Calculated properties

| formula | space group | functional | result |
|---|---|---|---|
| Cu7P12S9Cl7 | P63mc | r2SCAN | in-plane (ab) hole effective mass 4.2 m0; mh* (∥ c) 2.3 m0 |
| orthorhombic cesium neodymium mercury selenide CsNdHgSe3 | #63 | r2SCAN+rVV10 | m*h,a 0.33 m0; mh* (∥ c) 1.7 m0; hole mass along the b-axis 2.8 m0 |
| monoclinic rubidium cadmium plutonium oxide Rb3CdPu2O9 | #8 | r2SCAN | hole mass along the b-axis 6.5 m0 |
| tetragonal titanium(III) oxyfluoride | #92 | r2SCAN+U | in-plane (ab) hole effective mass 21 m0; mh* (∥ c) 10 m0 |
| GaTi2V2Se8 | Imm2 | r2SCAN | m*h,a 3.9 m0; mh* (∥ c) 4.3 m0; hole mass along the b-axis 5.0 m0 |
| KGd2CuS4 | Cmcm | r2SCAN | m*h,a 0.50 m0; mh* (∥ c) 1.8 m0; hole mass along the b-axis 8.3 m0 |
| monoclinic C7H4AgNO2S2 | #14 | r2SCAN+rVV10 | mh* (∥ c) 1.5 m0; hole mass along the b-axis 5.1 m0 |
| K2TlBiF6 | R3 | r2SCAN | in-plane (ab) hole effective mass 1.4 m0; mh* (∥ c) 1.9 m0 |